Calculated properties

ZnInGaO4 [R3m], Mn on Ga's site, ordered model, neutral, 4 unpaired electrons, 1e20 defects/cm³ | r2SCAN + T-matrix and Boltzmann transport (remark: this method missed its lab check; leaves out scattering by the defect's spin or reorientation; the real, disordered material conducts heat much less well) | average phonon-defect relaxation rate 1/τ at 0.5 THz, force-constant change only 0.0029 ns⁻¹ | average phonon-defect relaxation rate 1/τ at 1 THz, force-constant change only 0.041 ns⁻¹ | average phonon-defect relaxation rate 1/τ at 1.5 THz, force-constant change only 0.22 ns⁻¹ | average phonon-defect relaxation rate 1/τ at 2 THz, force-constant change only 0.86 ns⁻¹ | average phonon-defect relaxation rate 1/τ at 3 THz, force-constant change only 16 ns⁻¹ | average phonon-defect relaxation rate 1/τ at 4 THz, force-constant change only 11 ns⁻¹
hexagonal La2O3(0001) hydroxylated to 10.0 OH groups/nm², surface O atom (bonded to O and 3 La; 2.6 Å below the adsorbate-free surface's top heavy atom) beside reacted Cl2 (split into 2 × Cl (on La)), coverage 0.83 per nm² | r2SCAN on r2SCAN+rVV10 geometries (remark: one of several forms of this termination; the surface is metastable, as it has a lower form; other products may be lower; a little less sure, as it converged slowly) | O Bader charge (core-hole state, incl. hole charge) -0.42 e
low-cristobalite SiO2(101) (single-silanol coverage: 4.9 nm⁻²), band of the rock of CH3 bonded to N (mixed with the antisymmetric deformation of CH3 bonded to N; the highest in wavenumber of 3 such; 3 modes per cell) at the reacting site after the step Ge-O-H* + Hf(NMe2)4 → Ge-O-Hf(NMe2)3* + HNMe2 (earlier: GeCl4 binds at O-H and loses Cl as HCl, then H2O replaces the grafted group's Cl with OH, releasing HCl (three times)), 1.6 nm² cell | rev-vdW-DF2 (remark: such values missed their lab check in r2SCAN+rVV10; the product may have lower forms) | intensity-weighted ⟨ν̃_harm⟩ 1236 cm^-1
monoclinic P21/c HfO2 co-doped with Y (12.5%) and Mo (6.25%) on the cation sublattice, stress-free, one quasi-random Hf26Y4Mo2O64 cell | DFT-LDA | average low-frequency dielectric constant at constant strain 19.0 | lowest principal low-frequency permittivity at constant strain, electronic plus ionic 15.2 | intermediate principal value of the clamped static dielectric tensor 19.9 | maximum principal value of the clamped static dielectric tensor (constant strain) 22.0